(2×1) Si0.5Ge0.5(100) with one hydrogen atom chemisorbed on each atom of the surface dimers, etch step (*GeH)(*Si)2Si(OH) + H2O(g) + H2O(g) → (*Si)2Si(OH)2 + *GeH2 + H2O(g) (H2O breaking the Si-Ge dimer bond, with a second H2O as the proton's relay), initial d(Si–O) = 1.66 Å, d(Si–Si) = 2.35 and 2.36 Å, d(Si–Ge) = 2.47 Å at the reacting Si, 2.47 Å bond cleaved, 1.22 nm² supercell; transition-state theory on r2SCAN+rVV10 (remark: this method missed its lab check on barriers; one random arrangement of the alloy; the saddle may be that of another motion); log10 of the forward rate constant (s⁻¹) at 25 °C, starting from the adsorbed reactant: -3.7; log10 of the forward rate constant (s⁻¹) at 250 °C, starting from the adsorbed reactant: 2.7; log10 of the forward rate constant (s⁻¹) at 600 °C, starting from the adsorbed reactant: 6.0
otherwise clean InN(10-10), reaction H* + H* → H2(g) (recombinative desorption) at two bonded surface atoms (In-H and N-H), 1.61 nm² cell; transition-state theory on HSE06-D3(BJ)//r2SCAN+rVV10 (remark: r2SCAN+rVV10 missed its lab check on barriers); base-10 logarithm of the barrier-crossing rate constant in s⁻¹ at 400 °C: -4.7; base-10 logarithm of the barrier-crossing rate constant in s⁻¹ at 550 °C: -1.4; base-10 logarithm of the barrier-crossing rate constant in s⁻¹ at 700 °C: 0.9